DFT results

Compound  Space group  System  Theory  Result
A15 Mo$_3$Sn  -  (001) plane strained biaxially by -3%  GGA-PBEsol  density of states within about 0.2 eV of the Fermi energy 0.581 states/eV per atom; energy difference ΔE with respect to the unstrained lattice 47.66 meV atom⁻¹; average in-plane normal stress (+ tensile, − compressive) -16.57 GPa
TiCoSi  No. 129  -  LDA  density of states within about 0.2 eV of the Fermi energy 0.814 states/eV per atom; shear modulus (VRH average) 100.2 GPa; VRH Young's modulus 256.6 GPa; single-crystal elastic constant C11 287.0 GPa; single-crystal elastic constant C12 166.4 GPa; single-crystal elastic constant C13 117.8 GPa
Cu$_2$InN  No. 166  -  r²SCAN+SOC  density of states within about 0.2 eV of the Fermi energy 0.497 states/eV per atom; mean magnitude of the group velocity on the Fermi surface 5.740 10⁵ m/s
Ir2Ag  I4/mmm  -  optB88-vdW  density of states within about 0.2 eV of the Fermi energy 0.921 states/eV per atom; mean magnitude of the group velocity on the Fermi surface 3.511 10⁵ m/s